Relaxed structures from a DFT study of these cases:
- a Ge dangling bond (backed by two Si and one Ge) with B in place of the Ge near the interface of SiO2 on relaxed Si0.5Ge0.5(001)
- a Ge dangling bond (backed by two Si and one Ge) near the interface of SiO2 on relaxed Si0.5Ge0.5(001)

They can include metastable forms and reference structures, such as a clean host or a free molecule. Learned potentials proposed many of the starting structures, and made any amorphous part.

A periodic cell (BGe46H3O72Si89, charge -2), relaxed in r2SCAN:
211
Lattice="11.1006 0 0 0 11.1006 0 0.0499 0.6202 30.3851" pbc="T T T"
O 10.458 5.534 0.148
O 10.956 0.392 0.314
O 5.366 9.196 0.411
O 3.533 10.983 0.424
Ge 6.642 1.174 0.536
Ge 1.696 7.343 0.527
Si 4.702 4.802 0.712
Si 0.966 1.499 0.799
Si 6.618 6.319 0.755
Si 9.936 10.303 0.817
Si 9.523 4.456 0.929
Si 5.847 8.319 1.724
Si 2.715 0.343 1.814
Ge 5.626 2.951 1.927
Si 2.861 5.747 1.9
Ge 0.103 8.596 1.945
Si 8.233 0.175 2.057
Ge 10.974 3.043 2.128
Si 8.195 5.667 2.336
Ge 4.121 1.605 3.297
Si 1.456 4.395 3.325
Ge 4.238 7.195 3.252
Si 6.976 9.755 3.312
Si 1.54 9.921 3.308
Ge 9.729 7.197 3.369
Ge 9.595 1.577 3.483
Si 6.936 4.182 3.562
Ge 0.041 0.131 4.715
Si 2.781 3.005 4.721
Ge 0.03 5.733 4.734
Si 2.852 8.553 4.709
Ge 5.527 11.192 4.654
Ge 5.511 5.682 4.756
Si 8.361 8.54 4.782
Si 8.317 2.932 4.938
Ge 1.428 1.58 6.114
Ge 1.455 7.148 6.111
Ge 6.984 7.091 6.126
Si 4.15 9.898 6.132
Ge 6.922 1.471 6.172
Si 4.104 4.344 6.159
Si 9.717 4.369 6.169
Si 9.721 9.896 6.151
Ge 0.028 2.999 7.518
Ge 5.532 2.964 7.528
Si 2.759 5.707 7.525
Si 8.329 5.697 7.539
Ge 0.026 8.533 7.535
Ge 5.575 8.543 7.504
Si 2.777 11.249 7.509
Si 8.339 11.224 7.54
Ge 4.117 1.556 8.932
Ge 9.697 1.574 8.897
Si 1.422 4.345 8.919
Si 6.967 4.326 8.919
Ge 4.146 7.117 8.892
Ge 9.684 7.111 8.932
Si 1.434 9.896 8.929
Si 6.975 9.883 8.922
Si 2.766 2.993 10.303
Si 8.343 2.971 10.293
Ge 5.533 5.688 10.297
Ge 11.088 5.666 10.312
Si 2.792 8.515 10.301
Si 8.308 8.533 10.308
Ge 5.574 11.251 10.314
Ge 11.114 11.267 10.309
Ge 1.428 1.597 11.723
Ge 6.987 1.589 11.712
Si 4.098 4.345 11.698
Si 9.676 4.309 11.716
Ge 1.421 7.08 11.679
Ge 6.945 7.111 11.702
Si 4.157 9.878 11.681
Si 9.659 9.917 11.657
Ge 11.043 8.5 12.976
Si 2.829 11.263 13.048
Ge 5.597 3.083 13.072
Si 2.709 5.631 13.125
Si 8.302 5.683 13.067
Ge 5.517 8.513 13.117
Si 8.353 11.277 13.101
Ge 11.102 2.986 13.151
Si 1.371 9.873 14.274
Ge 4.243 1.598 14.427
Ge 9.719 7.012 14.433
Si 7.009 9.863 14.444
Ge 4.047 7.068 14.486
Ge 9.661 1.623 14.572
Si 1.361 4.324 14.637
Si 6.97 4.429 14.561
Si 2.565 8.473 15.737
Si 8.361 8.451 15.78
Ge 0.052 11.194 15.782
Ge 5.719 11.294 15.84
Si 2.783 2.859 15.896
Si 8.456 3.231 15.972
Ge 5.525 5.83 15.967
Ge 10.919 5.591 16.1
Ge 3.723 10.231 16.848
Si 1.983 0.823 16.967
Si 10.173 9.371 16.968
B 9.457 4.527 17.096
Si 0.746 7.643 17.075
Si 7.206 1.645 17.166
Si 4.228 4.229 17.221
Si 6.921 7.345 17.296
O 8.402 0.936 18.082
O 6.343 8.561 18.284
H 3.892 9.836 18.311
Si 5.47 2.576 18.399
O 3.325 5.054 18.375
O 7.507 6.321 18.398
O 9.793 9.826 18.523
O 1.799 0.728 18.64
O 4.329 1.423 18.71
O 1.007 7.548 18.728
Si 8.761 5.343 18.78
Si 8.925 11.008 19.2
Si 2.935 1.471 19.523
O 0.92 5.064 19.539
O 9.81 6.382 19.533
Si 2.427 4.535 19.617
O 2.366 2.953 19.669
Si 0.287 6.534 19.764
Si 6.544 9.142 19.778
O 5.891 3.03 19.91
O 7.592 10.367 19.875
O 8.078 4.493 20.047
O 9.864 0.668 20.311
O 5.106 9.658 20.364
Si 6.676 4.146 20.757
O 7.063 8.009 20.841
O 5.644 5.398 20.905
O 3.231 0.922 21.006
O 3.033 4.992 21.041
O 3.935 7.412 21.072
O 0.612 7.027 21.279
Si 4.253 5.896 21.537
Si 4.329 8.897 21.568
Si 10.447 11.398 21.774
O 9.997 9.867 22.001
O 0.949 11.437 22.031
O 3.013 9.679 22.071
O 6.912 3.489 22.224
Si 2.542 11.229 22.213
Si 6.855 7.977 22.442
O 5.427 8.699 22.774
O 9.778 1.251 22.892
Si 0.516 6.813 22.861
O 6.902 6.468 23.003
O 4.244 5.808 23.163
O 8.015 8.736 23.23
O 11.004 5.376 23.276
Si 9.571 9.07 23.322
O 10.582 7.854 23.515
O 1.948 7 23.585
O 3.085 0.64 23.655
Si 6.53 3.06 23.725
O 5.122 2.283 23.863
Si 9.224 1.94 24.236
O 7.615 1.979 24.243
O 9.749 3.438 24.292
Si 3.213 6.313 24.305
Si 10.088 4.97 24.541
Si 7.148 5.916 24.504
O 6.535 4.417 24.633
O 9.658 9.95 24.638
Si 4.04 1.422 24.701
O 8.744 5.847 24.713
O 2.775 5.045 25.197
O 3.915 7.403 25.271
O 3.12 2.47 25.511
O 9.717 1.21 25.595
O 6.498 6.965 25.566
O 4.724 11.541 25.816
O 10.907 5.137 25.919
Si 10.149 10.786 25.88
O 0.659 10.673 26.021
Si 3.173 3.897 26.247
Si 5.165 7.574 26.286
O 5.246 9.134 26.73
O 4.609 4.176 26.932
Si 4.513 10.543 27.093
O 9.478 10.184 27.224
O 2.918 10.322 27.283
Si 1.444 10.929 27.416
O 2.149 3.873 27.472
Si 10.625 5.064 27.501
O 4.945 6.696 27.63
O 1.373 1.403 27.709
O 9.121 5.575 27.834
O 10.808 3.536 28.054
Si 5.157 5.153 28.096
O 6.712 4.736 28.244
O 0.595 6.056 28.215
Si 1.183 2.886 28.287
O 5.03 11.14 28.526
Si 10.17 9.687 28.599
O 0.632 10.163 28.588
O 10.219 8.095 28.786
Si 7.979 5.416 28.969
Si 0.19 7.046 29.44
O 4.413 4.987 29.522
O 7.445 6.811 29.643
H 7.414 2.303 29.679
O 1.581 2.877 29.843
O 9.337 10.341 29.81
O 8.582 4.452 30.142
Si 5.056 11.272 30.175
H 2.77 8.956 30.365

A periodic cell (BGe46H3O72Si89, charge -1, net moment 1 μB), relaxed in r2SCAN:
211
Lattice="11.1006 0 0 0 11.1006 0 0.0499 0.6202 30.3851" pbc="T T T"
O 10.456 5.54 0.149
O 10.956 0.384 0.318
O 5.367 9.195 0.411
O 3.533 10.976 0.431
Ge 6.639 1.172 0.528
Ge 1.692 7.338 0.51
Si 4.699 4.798 0.702
Si 6.618 6.316 0.746
Si 0.966 1.495 0.79
Si 9.933 10.295 0.809
Si 9.522 4.456 0.919
Si 5.848 8.316 1.718
Si 2.711 0.339 1.813
Ge 5.622 2.944 1.922
Si 2.856 5.749 1.894
Ge 0.102 8.585 1.939
Si 8.232 0.174 2.051
Ge 10.974 3.042 2.116
Si 8.192 5.661 2.331
Ge 4.233 7.197 3.243
Ge 4.118 1.601 3.294
Si 1.45 4.394 3.319
Si 6.973 9.756 3.308
Si 1.53 9.918 3.305
Ge 9.724 7.191 3.362
Ge 9.593 1.582 3.47
Si 6.927 4.182 3.558
Ge 0.031 0.136 4.71
Si 2.776 3.001 4.719
Ge 0.024 5.73 4.731
Si 2.849 8.547 4.707
Ge 5.523 11.194 4.654
Ge 5.504 5.69 4.753
Si 8.359 8.536 4.778
Si 8.316 2.932 4.935
Ge 1.42 1.577 6.111
Ge 1.449 7.142 6.106
Ge 6.981 7.092 6.124
Si 4.149 9.894 6.13
Si 9.716 9.896 6.146
Ge 6.919 1.474 6.168
Si 4.101 4.345 6.154
Si 9.719 4.364 6.173
Ge 0.023 2.983 7.532
Ge 5.53 2.962 7.525
Si 2.75 5.705 7.527
Si 8.327 5.702 7.543
Ge 0.022 8.531 7.531
Ge 5.567 8.534 7.509
Si 8.333 11.22 7.541
Si 2.776 11.251 7.51
Ge 4.118 1.557 8.928
Ge 9.69 1.559 8.907
Si 1.411 4.344 8.928
Si 6.961 4.325 8.918
Ge 4.133 7.115 8.893
Ge 9.681 7.119 8.928
Si 1.425 9.897 8.925
Si 6.968 9.881 8.922
Si 2.77 2.986 10.307
Si 8.335 2.967 10.295
Ge 5.525 5.692 10.297
Ge 11.077 5.672 10.312
Si 2.781 8.514 10.302
Si 8.302 8.533 10.308
Ge 5.565 11.255 10.314
Ge 11.109 11.256 10.319
Ge 1.425 1.594 11.721
Ge 6.981 1.592 11.718
Si 4.108 4.343 11.705
Si 9.671 4.308 11.711
Ge 1.41 7.078 11.685
Ge 6.936 7.114 11.694
Si 4.15 9.878 11.679
Si 9.655 9.902 11.676
Ge 11.035 8.484 13.002
Ge 11.101 2.99 13.142
Ge 5.583 3.064 13.089
Si 2.709 5.634 13.126
Si 8.285 5.678 13.052
Ge 5.511 8.512 13.112
Si 2.822 11.258 13.052
Si 8.349 11.278 13.108
Si 1.364 9.871 14.283
Ge 4.231 1.585 14.44
Ge 9.691 6.995 14.432
Si 6.998 9.865 14.441
Ge 4.041 7.074 14.481
Ge 9.665 1.628 14.559
Si 1.359 4.322 14.632
Si 6.955 4.43 14.551
Si 2.566 8.476 15.741
Si 8.352 8.459 15.774
Ge 0.044 11.198 15.783
Ge 5.708 11.282 15.848
Si 2.777 2.858 15.903
Si 8.44 3.212 15.958
Ge 5.506 5.832 15.962
Ge 10.925 5.599 16.085
Ge 3.716 10.229 16.857
Si 1.974 0.823 16.974
Si 10.167 9.375 16.965
B 9.489 4.477 17.121
Si 0.747 7.648 17.077
Si 7.194 1.636 17.171
Si 4.221 4.23 17.228
Si 6.911 7.341 17.284
O 8.401 0.928 18.068
O 7.529 6.285 18.33
O 6.338 8.539 18.284
H 3.884 9.837 18.32
Si 5.463 2.574 18.407
O 3.315 5.059 18.369
O 9.785 9.819 18.517
O 1.792 0.725 18.642
O 4.318 1.424 18.704
O 0.999 7.553 18.725
Si 8.769 5.327 18.791
Si 8.918 11.003 19.198
Si 2.927 1.473 19.526
O 0.911 5.069 19.527
O 9.806 6.386 19.523
Si 2.417 4.538 19.615
O 2.355 2.955 19.651
Si 0.282 6.539 19.768
Si 6.536 9.131 19.777
O 5.896 3.025 19.91
O 7.58 10.361 19.858
O 8.07 4.499 20.053
O 9.856 0.666 20.302
O 5.098 9.648 20.354
Si 6.669 4.145 20.766
O 7.061 7.999 20.834
O 5.633 5.393 20.897
O 3.227 0.93 21.007
O 3.025 4.989 21.037
O 3.925 7.408 21.068
O 0.606 7.031 21.277
Si 4.245 5.893 21.538
Si 4.322 8.892 21.564
Si 10.441 11.398 21.769
O 9.987 9.868 21.994
O 0.944 11.437 22.018
O 3.009 9.681 22.061
O 6.904 3.487 22.228
Si 2.535 11.23 22.212
Si 6.851 7.969 22.438
O 5.423 8.696 22.765
O 9.773 1.253 22.883
Si 0.515 6.819 22.863
O 6.894 6.46 23
O 4.239 5.802 23.161
O 8.012 8.728 23.222
O 11.001 5.382 23.272
Si 9.565 9.072 23.319
O 10.586 7.865 23.516
O 1.949 7.002 23.579
O 3.077 0.638 23.652
Si 6.526 3.056 23.732
O 5.117 2.28 23.866
Si 9.221 1.941 24.229
O 7.611 1.973 24.243
O 9.738 3.442 24.275
Si 3.209 6.312 24.304
Si 10.082 4.97 24.534
Si 7.145 5.914 24.503
O 6.535 4.415 24.636
O 9.644 9.959 24.631
Si 4.032 1.42 24.7
O 8.742 5.852 24.709
O 2.769 5.047 25.197
O 3.915 7.402 25.267
O 3.11 2.468 25.506
O 9.725 1.217 25.587
O 6.496 6.965 25.564
O 4.712 11.538 25.816
O 10.902 5.127 25.913
Si 10.145 10.79 25.873
O 0.654 10.663 26.018
Si 3.165 3.894 26.242
Si 5.163 7.573 26.283
O 5.243 9.132 26.732
O 4.601 4.17 26.93
Si 4.506 10.538 27.09
O 9.471 10.189 27.218
O 2.913 10.314 27.291
Si 1.438 10.921 27.412
O 2.141 3.871 27.469
Si 10.619 5.056 27.493
O 4.943 6.693 27.627
O 1.366 1.395 27.707
O 9.116 5.571 27.829
O 10.802 3.531 28.055
Si 5.151 5.15 28.088
O 6.704 4.728 28.247
O 0.587 6.05 28.21
Si 1.178 2.88 28.279
O 5.024 11.138 28.526
Si 10.162 9.687 28.589
O 0.624 10.158 28.588
O 10.208 8.094 28.781
Si 7.974 5.411 28.961
Si 0.18 7.044 29.426
O 4.407 4.987 29.519
O 7.443 6.807 29.639
H 7.408 2.312 29.675
O 1.579 2.87 29.838
O 9.33 10.336 29.807
O 8.579 4.452 30.139
Si 5.051 11.268 30.169
H 2.77 8.957 30.369

A periodic cell (BGe46H3O72Si89), relaxed in r2SCAN:
211
Lattice="11.1006 0 0 0 11.1006 0 0.0499 0.6202 30.3851" pbc="T T T"
O 10.461 5.544 0.156
O 10.965 0.382 0.328
O 5.379 9.197 0.414
O 3.543 10.975 0.441
Ge 6.647 1.172 0.53
Ge 1.698 7.339 0.51
Si 4.703 4.798 0.706
Si 6.624 6.315 0.749
Si 0.975 1.494 0.796
Si 9.94 10.294 0.813
Si 9.528 4.457 0.921
Si 5.855 8.317 1.719
Si 2.719 0.338 1.819
Ge 5.63 2.944 1.923
Si 2.86 5.75 1.896
Ge 0.11 8.585 1.942
Si 8.238 0.175 2.054
Ge 10.981 3.044 2.118
Si 8.198 5.661 2.335
Ge 4.237 7.198 3.244
Ge 4.127 1.603 3.298
Si 1.456 4.394 3.321
Si 6.98 9.757 3.31
Si 1.537 9.917 3.31
Ge 9.731 7.191 3.363
Ge 9.599 1.584 3.471
Si 6.934 4.181 3.561
Ge 0.037 0.137 4.71
Si 2.784 3.002 4.72
Ge 0.03 5.729 4.733
Si 2.857 8.548 4.71
Ge 5.53 11.193 4.656
Ge 5.509 5.691 4.752
Si 8.366 8.537 4.779
Si 8.324 2.933 4.938
Ge 1.428 1.577 6.11
Ge 1.456 7.14 6.106
Ge 6.987 7.093 6.122
Si 4.157 9.894 6.133
Si 9.723 9.898 6.145
Ge 6.927 1.473 6.168
Si 4.108 4.347 6.154
Si 9.728 4.363 6.178
Si 2.783 0.152 7.51
Ge 0.034 2.98 7.537
Ge 5.538 2.963 7.521
Si 2.757 5.705 7.527
Si 8.332 5.704 7.542
Ge 0.03 8.533 7.526
Ge 5.576 8.534 7.51
Si 8.34 11.22 7.541
Ge 4.127 1.56 8.925
Ge 9.698 1.554 8.91
Si 1.422 4.344 8.931
Si 6.965 4.327 8.914
Ge 4.138 7.118 8.892
Ge 9.688 7.124 8.923
Si 1.432 9.895 8.923
Si 6.974 9.883 8.924
Si 2.787 2.988 10.312
Si 8.34 2.968 10.287
Ge 5.529 5.692 10.296
Ge 11.083 5.678 10.303
Si 2.788 8.517 10.3
Si 8.312 8.535 10.309
Ge 0.016 11.249 10.323
Ge 5.57 11.258 10.311
Ge 1.439 1.589 11.714
Ge 6.989 1.596 11.712
Si 4.123 4.346 11.717
Si 9.679 4.31 11.695
Ge 1.416 7.076 11.68
Ge 6.934 7.122 11.687
Si 4.155 9.883 11.675
Si 9.663 9.895 11.687
Si 8.287 5.673 13.034
Ge 11.059 8.482 13.014
Ge 11.11 2.996 13.119
Ge 5.594 3.053 13.102
Si 2.714 5.642 13.126
Ge 5.512 8.518 13.107
Si 2.832 11.261 13.054
Si 8.349 11.283 13.104
Si 1.378 9.878 14.292
Ge 9.656 7.013 14.418
Si 6.992 9.881 14.43
Ge 4.232 1.588 14.451
Ge 9.697 1.622 14.534
Si 6.951 4.463 14.547
Ge 4.038 7.087 14.477
Si 1.365 4.307 14.614
Si 2.578 8.487 15.751
Si 8.347 8.493 15.765
Ge 0.056 11.204 15.79
Si 2.781 2.864 15.915
Si 8.424 3.171 15.932
Ge 5.709 11.282 15.856
Ge 5.489 5.843 15.96
Ge 10.95 5.629 16.063
Ge 3.723 10.235 16.878
Si 1.98 0.828 16.99
Si 10.165 9.389 16.966
B 9.467 4.516 17.068
Si 0.756 7.674 17.09
Si 7.186 1.624 17.194
Si 4.221 4.239 17.24
Si 6.907 7.357 17.25
O 8.415 0.946 18.081
O 7.596 6.24 18.192
O 6.356 8.501 18.306
H 3.898 9.845 18.339
Si 5.458 2.578 18.423
O 3.312 5.075 18.37
O 9.783 9.823 18.516
O 1.79 0.726 18.653
O 4.312 1.432 18.709
O 0.994 7.567 18.734
Si 8.778 5.335 18.828
Si 8.923 11.006 19.211
Si 2.921 1.48 19.541
O 0.904 5.077 19.507
O 9.812 6.391 19.53
O 2.347 2.965 19.634
Si 2.414 4.547 19.615
Si 0.293 6.55 19.785
Si 6.546 9.121 19.793
O 7.577 10.361 19.848
O 5.911 3.017 19.92
O 8.056 4.518 20.055
O 9.862 0.667 20.307
O 5.105 9.639 20.354
Si 6.657 4.146 20.789
O 7.079 7.99 20.844
O 5.62 5.39 20.89
O 3.224 0.947 21.019
O 3.013 4.997 21.037
O 3.923 7.41 21.072
O 0.613 7.03 21.288
Si 4.236 5.896 21.548
Si 4.326 8.892 21.573
Si 10.443 11.397 21.782
O 9.976 9.87 21.995
O 0.946 11.43 22.019
O 3.017 9.689 22.059
O 6.908 3.494 22.241
Si 2.538 11.234 22.225
Si 6.859 7.961 22.453
O 5.431 8.692 22.765
O 9.778 1.26 22.885
Si 0.524 6.827 22.882
O 6.895 6.45 23.004
O 4.238 5.795 23.166
O 8.019 8.719 23.236
O 11.008 5.39 23.281
Si 9.569 9.079 23.331
O 10.6 7.88 23.523
O 1.963 7.01 23.582
O 3.081 0.642 23.66
Si 6.53 3.055 23.75
O 5.119 2.284 23.871
Si 9.226 1.945 24.236
O 7.615 1.967 24.245
O 9.729 3.451 24.262
Si 3.216 6.314 24.317
Si 10.087 4.972 24.542
Si 7.154 5.915 24.515
O 6.547 4.414 24.65
O 9.646 9.978 24.633
Si 4.036 1.425 24.711
O 8.752 5.863 24.712
O 2.767 5.051 25.205
O 3.928 7.405 25.27
O 3.111 2.474 25.511
O 9.739 1.23 25.593
O 6.505 6.971 25.568
O 4.717 11.543 25.823
O 10.906 5.113 25.921
Si 10.152 10.8 25.881
O 0.66 10.667 26.023
Si 3.166 3.898 26.251
Si 5.173 7.578 26.292
O 5.252 9.136 26.736
O 4.604 4.176 26.932
Si 4.512 10.541 27.096
O 9.475 10.197 27.223
O 2.919 10.313 27.294
Si 1.445 10.921 27.419
O 2.145 3.873 27.479
Si 10.624 5.051 27.502
O 4.952 6.696 27.634
O 1.376 1.395 27.715
O 9.121 5.567 27.834
O 10.808 3.529 28.07
Si 5.156 5.152 28.093
O 0.591 6.051 28.214
Si 1.185 2.879 28.288
O 6.707 4.727 28.252
O 5.029 11.142 28.531
Si 10.166 9.689 28.592
O 0.629 10.158 28.593
O 10.21 8.096 28.784
Si 7.979 5.409 28.965
Si 0.181 7.046 29.427
O 4.411 4.989 29.524
O 7.448 6.806 29.644
H 7.423 2.315 29.684
O 1.59 2.869 29.847
O 9.336 10.337 29.813
O 8.582 4.452 30.146
Si 5.059 11.27 30.172
H 2.778 8.959 30.377

A periodic cell (BGe46H3O72Si89), relaxed in HSE06:
211
Lattice="11.1006 0 0 0 11.1006 0 0.0499 0.6202 30.3851" pbc="T T T"
O 10.438 5.557 0.173
O 10.95 0.371 0.349
O 5.372 9.189 0.423
Ge 6.642 1.163 0.53
Ge 1.69 7.329 0.522
O 3.543 10.964 0.454
Si 4.699 4.803 0.725
Si 0.963 1.484 0.786
Si 6.618 6.312 0.772
Si 9.932 10.28 0.826
Si 9.516 4.46 0.934
Si 5.847 8.315 1.729
Si 2.71 0.338 1.817
Ge 5.627 2.937 1.924
Si 2.855 5.748 1.91
Ge 0.106 8.576 1.954
Si 8.229 0.167 2.058
Ge 10.981 3.042 2.116
Si 8.191 5.657 2.353
Ge 4.117 1.604 3.299
Si 1.452 4.391 3.328
Ge 4.229 7.201 3.25
Si 6.973 9.753 3.316
Si 1.532 9.92 3.312
Ge 9.724 7.191 3.374
Ge 9.592 1.583 3.468
Si 6.925 4.173 3.566
Ge 0.03 0.137 4.708
Si 2.778 3.002 4.724
Ge 0.023 5.725 4.736
Si 2.851 8.552 4.713
Ge 5.521 11.192 4.653
Ge 5.502 5.689 4.75
Si 8.358 8.538 4.785
Si 8.319 2.93 4.939
Ge 1.421 1.575 6.11
Ge 1.451 7.141 6.105
Ge 6.981 7.089 6.122
Si 4.15 9.896 6.135
Si 9.716 9.9 6.145
Ge 6.92 1.469 6.166
Si 4.1 4.348 6.153
Si 9.72 4.362 6.178
Ge 0.028 2.98 7.534
Ge 5.532 2.964 7.516
Si 2.751 5.705 7.526
Si 8.326 5.701 7.54
Ge 0.023 8.534 7.523
Ge 5.57 8.534 7.507
Si 8.334 11.218 7.539
Si 2.776 11.252 7.51
Ge 4.12 1.562 8.921
Ge 9.692 1.555 8.906
Si 1.418 4.344 8.927
Si 6.96 4.326 8.91
Ge 4.131 7.119 8.889
Ge 9.68 7.125 8.919
Si 1.427 9.896 8.919
Si 6.97 9.882 8.919
Si 2.78 2.99 10.306
Si 8.335 2.971 10.28
Ge 5.523 5.693 10.289
Ge 11.078 5.678 10.296
Si 2.781 8.519 10.295
Si 8.305 8.536 10.304
Ge 11.112 11.249 10.317
Ge 5.566 11.258 10.303
Ge 1.435 1.589 11.709
Ge 6.985 1.597 11.703
Si 4.116 4.348 11.709
Si 9.672 4.312 11.686
Ge 1.41 7.077 11.674
Ge 6.928 7.121 11.681
Si 4.149 9.884 11.666
Si 9.657 9.895 11.679
Si 8.283 5.673 13.024
Ge 11.052 8.482 13.007
Si 2.829 11.259 13.044
Ge 11.104 3 13.109
Ge 5.589 3.055 13.089
Si 2.709 5.643 13.117
Ge 5.504 8.52 13.099
Si 8.345 11.283 13.091
Si 1.375 9.878 14.281
Ge 4.228 1.587 14.438
Ge 9.651 7.012 14.412
Si 6.989 9.884 14.414
Ge 9.69 1.623 14.521
Si 6.948 4.461 14.534
Ge 4.028 7.091 14.47
Si 1.36 4.31 14.603
Si 2.565 8.492 15.744
Si 8.341 8.498 15.75
Ge 0.057 11.209 15.77
Ge 5.706 11.283 15.839
Si 2.777 2.866 15.892
Si 8.415 3.165 15.916
Ge 5.487 5.843 15.942
Ge 10.948 5.634 16.046
Si 10.161 9.399 16.947
Ge 3.719 10.242 16.86
Si 1.982 0.837 16.968
B 9.466 4.511 17.054
Si 0.741 7.679 17.081
Si 7.177 1.626 17.183
Si 4.214 4.236 17.215
Si 6.908 7.353 17.229
O 8.393 0.959 18.091
O 7.621 6.232 18.146
O 3.308 5.07 18.342
O 6.356 8.481 18.295
H 3.892 9.852 18.324
Si 5.445 2.582 18.398
O 9.78 9.846 18.49
O 1.785 0.744 18.628
O 4.301 1.437 18.686
O 0.969 7.567 18.724
Si 8.776 5.327 18.817
Si 8.915 11.01 19.203
Si 2.915 1.488 19.52
O 0.905 5.077 19.478
O 9.807 6.369 19.529
O 2.349 2.973 19.62
Si 2.415 4.552 19.591
Si 0.286 6.54 19.774
Si 6.542 9.109 19.777
O 7.578 10.343 19.83
O 5.898 3.029 19.889
O 8.037 4.518 20.035
O 9.848 0.66 20.311
O 5.102 9.633 20.326
Si 6.643 4.14 20.772
O 7.065 7.986 20.834
O 5.612 5.384 20.898
O 3.217 0.956 20.997
O 3.01 5.014 21.006
O 3.929 7.417 21.072
O 0.604 7.003 21.282
Si 4.228 5.901 21.541
Si 4.327 8.904 21.555
Si 10.447 11.404 21.78
O 3.021 9.705 22.036
O 9.998 9.879 22.012
O 0.949 11.447 22.003
O 6.901 3.475 22.215
Si 2.539 11.247 22.208
Si 6.849 7.976 22.441
O 5.431 8.722 22.747
O 9.787 1.265 22.886
Si 0.507 6.809 22.876
O 6.872 6.472 23.004
O 4.207 5.794 23.155
O 8.014 8.734 23.206
O 10.992 5.377 23.283
Si 9.564 9.074 23.327
O 10.576 7.86 23.502
O 3.079 0.649 23.645
O 1.938 7 23.589
Si 6.529 3.046 23.727
O 5.138 2.247 23.854
Si 9.238 1.939 24.241
O 7.632 1.989 24.234
O 9.778 3.429 24.306
Si 3.198 6.31 24.314
Si 10.079 4.966 24.549
Si 7.13 5.909 24.501
O 6.513 4.412 24.613
Si 4.041 1.416 24.7
O 8.724 5.826 24.692
O 9.629 9.934 24.652
O 2.768 5.05 25.21
O 3.918 7.399 25.262
O 3.138 2.483 25.494
O 9.718 1.194 25.59
O 6.489 6.957 25.564
O 4.702 11.531 25.82
O 10.88 5.159 25.93
Si 10.133 10.77 25.888
O 0.64 10.635 26.024
Si 3.167 3.895 26.252
Si 5.16 7.571 26.285
O 5.235 9.129 26.728
O 4.59 4.179 26.957
Si 4.497 10.531 27.095
O 9.461 10.185 27.237
O 2.905 10.31 27.291
Si 1.429 10.909 27.41
O 2.129 3.853 27.462
Si 10.606 5.053 27.507
O 4.942 6.697 27.629
O 1.351 1.384 27.684
O 9.106 5.563 27.855
O 10.791 3.52 28.038
Si 5.144 5.161 28.108
O 0.577 6.029 28.239
Si 1.162 2.864 28.264
O 6.693 4.732 28.273
O 5.014 11.123 28.534
Si 10.162 9.681 28.6
O 0.62 10.158 28.594
O 10.217 8.09 28.782
Si 7.966 5.408 28.985
Si 0.17 7.037 29.44
O 4.404 5.017 29.54
H 7.421 2.308 29.684
O 7.436 6.8 29.668
O 1.558 2.843 29.822
O 9.336 10.319 29.826
O 8.572 4.451 30.162
Si 5.051 11.256 30.175
H 2.769 8.944 30.376
